Calculated properties

silicon(IV) oxide (space group No. 136), cleavage along the (001) plane, rutile form, two Si–O-terminated surfaces, layer spacing at the cut 1.33 Å before cleavage by r²SCAN -> broken-bond density 22.8 per nm², constrained (uniaxial-strain) modulus M normal to the plane 766 GPa
gallium monoarsenide (space group No. 216), cleavage along the (111) plane, complementary Ga- and As-terminated surfaces, initial interplanar distance 2.46 Å at the cleavage plane by r²SCAN -> broken-bond density 7.2 per nm², constrained (uniaxial-strain) modulus M normal to the plane 151 GPa
titanium monosilicide (space group No. 62), cleavage along the (101) plane, FeB-type structure, b < c < a setting, cleaved across a 0.38 Å interplanar gap, Ti-terminated on both faces by r²SCAN -> broken-bond density 26.9 per nm², constrained (uniaxial-strain) modulus M normal to the plane 294 GPa
cobalt monosilicide (space group No. 198), cleavage along the (110) plane, B20 prototype, cleavage between layers separated by 0.39 Å, symmetric Si termination by r²SCAN -> broken-bond density 81.1 per nm², constrained (uniaxial-strain) modulus M normal to the plane 426 GPa